Calculations on tellurium-site antimony in cubic Mg3CdTe4 in P-43m (alloy with ordered site occupancies) with r²SCAN+rVV10 (remark: this charge state isn't settled) yield a net atomic charge of Sb from Bader analysis, defect charge state +1 of -1.17 e.